Si3N4(0001) (β phase, NH2: 6.0 nm⁻², NH: 6.0 nm⁻²), surface N atom (bonded to 2 H and Si, and to Hf of the adsorbate; donating an H bond to N; level with the adsorbate-free surface's top heavy atom; one of 3 alike) beside the adsorbed product of the step N-H* + HfI4 → N-HfI3* + HI, coverage = 0.67/nm2 by r²SCAN ΔSCF on r²SCAN+rVV10 geometries (remark: its lab check passed, but had no case like this; the product may have lower forms) => N 1s XPS binding energy referred to the vacuum level of the surface before adsorption and calibrated to a single measured peak 402.17 eV, EB(N 1s) − EB(substrate N 1s) 1.75 eV, initial-state component of the N 1s binding energy shift with respect to the substrate line 1.30 eV, final-state (screening) contribution to the N 1s binding energy shift from the substrate line 0.45 eV
Cu [Fm-3m], interstitial B paired with Ru substituting for Cu, 108-atom host supercell by r2SCAN meta-GGA (remark: not checked against measurements; the lone B has another site of nearly the same energy) => Eb of the most stable configuration found (Eb > 0 for attraction) 0.862 eV
clean Si(001)-2×1, band of the Ge-Si stretch of SiH2 bonded to C and Ge (mixed with the motion of the slab's own bonds; one mode per cell) at the reacting site after the step SiH3CH3(g) → SiH2CH3* + H* (at the two atoms of one dimer (bare Si and bare Ge)), 2.4 nm² cell by rev-vdW-DF2 (remark: the product may have lower forms) => band position (harmonic approximation) 341 cm^-1
single Cl-for-O substitution in a low-density model of amorphous InGaZnO4 at 4.75 g/cm³, averaged across sites, EF at the CBM, relative to half the Cl2 and half the O2 energies by HISS (remark: a learned potential made the glass; not checked against measurements; some of its traps are shallow in r2SCAN, and may ionise in a larger cell) => defect formation energy, q = -1 1.65 eV
amorphous In-Ga-Zn oxide (In:Ga:Zn = 5:1:6), O atom (bonded to 2 In and 2 Zn at 1.91 to 2.30 Å), defect-free, quenched sample 2 by r2SCAN meta-GGA (remark: such values missed their lab check; a learned potential made the glass) => NQCC C_Q for ¹⁷O 3.15 MHz, EFG tensor asymmetry 0.75
bare Ru(0001), bis(diethylamino)silane adsorbed, 1.57 nm² cell by r²SCAN+rVV10 => nearest-neighbor distance from the molecule's H to surface Ru 1.98 Å, largest relative C–H bond length change (elongation) in the adsorbed molecule 4 %, net charge of the adsorbed molecule by Bader charge analysis 0.10 e
reaction AlH2(N(CH3)3)* → AlH2* + N(CH3)3* on Al-terminated γ-TiAl(110) by rev-vdW-DF2 (remark: this method puts whole depositions too far uphill) => reaction energy relative to isolated adsorbed species, without coadsorbate interactions 0.06 eV
gaseous W(CO)2(NO)⁻, singlet, anion of: dicarbonyl(nitrosyl)tungsten by B2GP-PLYP-D3(BJ)//ωB97X-D3(BJ) (remark: a ground state's spin is unsure) => E(triplet) − E(singlet) -0.10 eV
CsCl-type GaIr, geometry optimized at the r²SCAN level by LAK => ballistic conductance per unit area across the (001) plane 0.408 ×10¹⁵ S/m², ballistic conductance per unit area across the (110) plane 0.383 ×10¹⁵ S/m², ballistic conductance per unit area across the (111) plane 0.384 ×10¹⁵ S/m²
AsGeSe [Pnna], interstitial Cl atom by G0W0@r²SCAN + r²SCAN+rVV10 relaxation energies (remark: a lower state may be missing; not converged with the cell's size; not checked against measurements) => (+/-) transition level above the valence band 1.43 eV
dissociation of adsorbed Ta(NH2)(HF)F3 to adsorbed Ta(NH2)F3 and HF on N-terminated ε-TaN(10-11) by harmonic transition-state theory on rev-vdW-DF2 (remark: this method missed its lab check on barriers; freeing the products takes more than this barrier; a reactant or product has no intact minimum) => log10 of the forward rate coefficient in s⁻¹ at 200 °C 11.7, log10 of the forward rate coefficient in s⁻¹ at 300 °C 11.9, log10 of the forward rate coefficient in s⁻¹ at 400 °C 12.1
bare TiN(100), bis(ethylcyclopentadienyl)ruthenium adsorbed on a full inhibitor layer of trimethoxy(propyl)silane (bound by Si(nPr)(OMe)3 → SiC5H13O2* + CH3O*; 1.7 per nm²), 1.78 nm² cell by r²SCAN+rVV10 (remark: not checked against measurements; its electronic state is in doubt) => molecular ΔE_ads (negative for binding) -0.68 eV
monoclinic HfO2 [P21/c], interstitial C atom, net magnetization 0 μB (q = +4), 1 μB (q = +3), metastable geometry for q = +4 by HSE06 hybrid DFT (remark: one charge is never the lowest (negative U); such values missed their lab check) => reorganisation energy λ for q = +4, starting at the q = +3 equilibrium geometry 2.23 eV, electron–phonon coupling strength (Huang–Rhys factor) in charge state +4, from the geometry of charge state +3 54, energy of the effective phonon mode at charge +4, 1D configuration coordinate for the +4/+3 transition 39 meV, reorganisation energy λ for q = +3, starting at the q = +4 equilibrium geometry 2.02 eV, electron–phonon coupling strength (Huang–Rhys factor) in charge state +3, from the geometry of charge state +4 41, energy of the effective phonon mode at charge +3, 1D configuration coordinate for the +4/+3 transition 46 meV
polar orthorhombic (Pca21) HfO2 with Ce on 6.25% of the cation sites, (001)-oriented film, ε = +3% (biaxial), one Hf30Ce2O64 special quasirandom structure, monodomain, x1 along the long cell axis, x3 along P referenced to fluorite by r2SCAN meta-GGA (remark: not checked against measurements) => elastic stiffness coefficient c44 (Voigt notation) 82 GPa, elastic stiffness coefficient c55 (Voigt notation) 23 GPa, elastic stiffness coefficient c66 (Voigt notation) 78 GPa
t-phase Hf0.5Zr0.5O2 (space group P42/nmc), -3% biaxial strain relative to the polar phase's (101) plane, lowest-energy orientation for this phase, one Hf16Zr16O64 SQS cell by r2SCAN meta-GGA (remark: not checked against measurements; the atoms moved further after the cell was relaxed, which leaves some stress) => calculated band gap 4.85 eV
interstitial hydrogen near the interface between amorphous Al2O3 and the underlying amorphous InGa3Zn2O8, 5.5 Å from interface 2 in a-InGa3Zn2O8, bonded to 1 O for q = +1 and to 2 Ga for q = -1 by r2SCAN meta-GGA (remark: one site in one model; shallow levels aren't counted) => lowest-formation-energy charge state across the whole amorphous InGa3Zn2O8 band gap 1 e
α-quartz O2Si [P3221], Si self-interstitial, ground-state configuration in each charge state by r2SCAN meta-GGA (remark: a doubtful state; depends on the cell's size; not checked against measurements) => relaxation volume in charge state +1 with the Fermi level at the valence band maximum 41.4 Å^3, V_rel (q = +1, EF = CBM) 56.3 Å^3
Cd2LaPd [Cmcm], r2SCAN-optimized geometry with lattice parameters a < c < b by LAK => ballistic conductance per unit area across the (111) plane 0.398 ×10¹⁵ S/m²
aqueous [Al(C3H5O3)(H2O)4]²⁺, octahedral, singlet, ligand bound by 1 alcohol OH and 1 carboxyl O, protonated at coordinated alcohol O; ligand, in any protonation state: L-lactate by ωB97M-V/SMD//B3LYP-D4 with 12 explicit outer waters => combined IAO charge of all outer-sphere H2O molecules 0.77 e
gas-phase reaction IrCp(CO)(PF3) → IrCp(PF3) + CO by r²SCAN-D4//PBE0-D3(BJ) (remark: not checked against measurements) => DH_298 (bond dissociation enthalpy) 310.0 kJ/mol
Ga2O3 in the amorphous state, O atom (bonded to 3 Ga at 1.82 to 1.95 Å) (the lower in coupling of 2 such), pristine, quenched model 2 by LAK on r²SCAN geometries (remark: such values missed their lab check; a learned potential made the glass) => NQCC C_Q for ¹⁷O 4.16 MHz
anosovite-type N5Ta3, interstitial Ti atom, with Δμ_Ti = -3.09 eV relative to the elemental phase by r²SCAN with HSE06 band edges (remark: a lower state may be missing; not checked against measurements) => defect formation energy of the +4 charge state for EF at the valence band edge -5.11 eV, defect formation energy of the +3 charge state for EF at the valence band edge -3.60 eV, defect formation energy of the +2 charge state for EF at the valence band edge -1.94 eV, defect formation energy of the +1 charge state for EF at the valence band edge 0.24 eV, defect formation energy of the 0 charge state for EF at the valence band edge 2.42 eV, defect formation energy with EF halfway between the VBM and CBM -0.57 eV
near-interfacial (V_O + 2 F) defect in the a-Al2O3/bixbyite In2O3(001) heterostructure, in the amorphous Al2O3, 1.2 Å away from interface 1 by HSE06 hybrid DFT (remark: one site in one model; a lower structure may be missing; not checked against measurements) => energy change on passivation, with atoms drawn from or returned to molecular F2 and the Fermi energy at the bandgap center of bixbyite-phase In2O3 (negative if energy is released) -4.62 eV, passivation reaction energy (negative if exothermic) from 2 HF, releasing H2 (Fermi level at mid-gap of bixbyite In2O3) 1.19 eV
diamond (C), Ni at a substitutional site by HSE06 hybrid DFT (remark: this method missed its lab check on levels) => ZPL energy for electron capture by the +1 charge state 3.79 eV, reorganisation energy λ for electron capture by a centre of charge +1 0.32 eV, average phonon energy for electron capture in charge state +1 85 meV, lower-bound estimate of the Huang–Rhys parameter S for electron trapping in charge state +1 3.8, classical CC-diagram barrier to nonradiative electron trapping by a defect of charge +1 9.34 eV, free-to-bound emission peak (radiative electron capture, initial q = +1) 3.47 eV
tetragonal rutile O2Sn, Sn-site W, +2 charge state, 1 × 10²⁰ defects per cm³, at 300 K within the relaxation time approximation, excluding scattering by free carriers by HSE06 (partly with r²SCAN force constants) + T-matrix and Boltzmann transport (remark: the same calculation in r2SCAN missed its lab check on dopants that give free carriers; the defect's scattering is probably a little low; the change in the bonds probably reaches beyond the atoms calculated) => cut-off frequency below which phonon modes account for 50% of the lattice heat conduction 2.6 THz, mean free path below which phonons carry 50% of the heat 70 nm
bare Mo(110), ordered monolayer of the amine C4H11N (R-NH2 → RNH2*, R = butyl) by r²SCAN+rVV10 on rev-vdW-DF2 geometries (remark: this kind of calculation missed its lab check) => optimal packing density among 3.58, 4.09 and 4.77 (lowest energy per molecule) 3.58 molecules/nm²
amorphous In-Zn mixed oxide with a molar In-to-Zn ratio of 5:1, O atom (bonded to 3 In and 1 Zn at 2.14 to 2.22 Å), pristine, quenched model 2 by r2SCAN meta-GGA (remark: such values missed their lab check; a learned potential made the glass) => NQCC C_Q for ¹⁷O 1.83 MHz, EFG tensor asymmetry 0.43
isolated Li⁰–Al⁰ atom pair, lowest electronic state found, relative to the separated-atom limit by scalar-relativistic MP2 (remark: not checked against measurements) => interaction energy ΔE_int at 0.25 Å 641.8 eV, interaction energy ΔE_int at 0.3 Å 458.0 eV, interaction energy ΔE_int at 0.35 Å 343.7 eV, interaction energy ΔE_int at 0.4 Å 261.2 eV, interaction energy ΔE_int at 0.45 Å 198.3 eV, interaction energy ΔE_int at 0.5 Å 150.9 eV
wurtzite GaN with Gd on 16.7% of the cation sites, (0001) film at -2% biaxial strain, one quasi-random Ga40Gd8N48 cell by DFT-LDA (remark: the same calculation in r2SCAN+rVV10 missed its lab check) => high-frequency relative permittivity ε∞ perpendicular to c 6.17, out-of-plane optical dielectric constant (parallel to c) 6.39
clean AlN(10-10), O atom (in ClMoO2; bonded to Mo, and to Al of the surface) of reacted MoO2Cl2 (split into ClMoO2 (on Al and N) and Cl (on Al)), coverage = 1.08/nm2 by HSE06 ΔSCF on r²SCAN+rVV10 geometries (remark: not checked against measurements; other products may be lower) => O 1s XPS chemical shift referenced to the O atom bonded to Mo in the free MoO2Cl2 molecule -3.29 eV
elementary step MoO(HCl)(NH)Cl* → MoO(NH)Cl* + HCl* on the Mo/N termination of β-Mo2N(001) by RPBE//rev-vdW-DF2 => transition-state energy relative to the adsorbed reactant 0.00 eV
the gas-phase dissociative ionization e⁻ + WF5(OiPr) → WF5⁺ + OiPr + 2 e⁻ by PBE0-D3(BJ)//ωB97X-D3(BJ) (remark: not checked against measurements) => 0 K thermochemical limit for the reaction 12.94 eV